Calculated properties

According to r2SCAN+rVV10 shifted to the HSE06 gap, orthorhombic Ba₂ZnZrS₅ (space group Cmc2₁) has a calculated absorption edge offset above E_g of 0.42 eV, a photon energy at which the direct absorption coefficient reaches 10 μm⁻¹ of 3.30 eV, a direct-transition absorption coefficient α(589 nm) of 0.36 per μm and a η_max of an ideal 0.5 μm thick solar cell (direct transitions only) of 14.0 %.
At the r2SCAN shifted to the HSE06 gap level, orthorhombic BeGeN₂ (space group Pna2₁) shows a photon energy at which the direct absorption coefficient reaches 1 μm⁻¹ of 5.08 eV, a calculated absorption edge offset above E_g of 0.05 eV, a photon energy at which the direct absorption coefficient reaches 10 μm⁻¹ of 5.74 eV, a direct-transition absorption coefficient α(589 nm) of 0.00 per μm and a η_max of an ideal 0.5 μm thick solar cell (direct transitions only) of 0.0 %.
According to r²SCAN, orthorhombic Tb₂Co₃Si₅ (space group Ibam) has a formation energy from the elements of -0.72 eV per atom.
At the r²SCAN level, La4Os6O19 (space group I23) shows a wavelength at the reflectance minimum of 650 nm and a dip reflectance of 16 %.